We ran DFT-r2SCAN on a potassium-on-aluminum substitution in PtAl$_2$ (platinum dialuminide) (space group Fm$\bar{3}$m) (remark: not checked against measurements) and found that its solution energy (against bulk K and bulk Al) is 3.84 eV.